DFT results

Calculations on CGe$_3$Si [Ima2, orthorhombic] with PET-OMAD-S (machine-learned potential) yield a softest optical mode frequency at q = 0 (negative if unstable) of -567.9 1/cm.